According to DFT (LDA), polar orthorhombic (Pca21) HfO2 with Lu on 12.5% of the cation sites and compensating vacancies on 3.12% of the O sites (zero stress, one Hf28Lu4O62 special quasirandom structure (SQS)) has a mean static dielectric constant at fixed strain of 22.7, a κ along the long axis a (static, fixed strain) of 19.6, a clamped static relative permittivity along b of 22.8 and a static dielectric tensor component ε_33 at fixed strain, with 3 along the polar axis c of 25.9.

According to r2SCAN+rVV10//rev-vdW-DF2, Cl abstraction from SiClN(C(CH3)(NCH3))(CH3)* by the Si-terminated CoSi2(111) surface to give SiN(C(CH3)(NCH3))(CH3)* and Cl* (remark: not checked against measurements) has a Δ_rE for separately adsorbed species of -0.22 eV.